Computed values

GaAl4As5 (#160), on the lattice of GaAl4P5 by HSE06 → calculated electronic band gap 1.81 eV
KYVO4 (#57) by PBE+U → net magnetization 0.00 μB per atom
CdHgZnTe3 (#156) by PBE+D3 (remark: doubtful: it includes the strain energy of another functional's geometry) → ΔH_f -0.29 eV/atom
CuCrHfSe4 (#10), -2% uniaxial strain along [001] by PBEsol → cell volume per atom 19.3 A^3/atom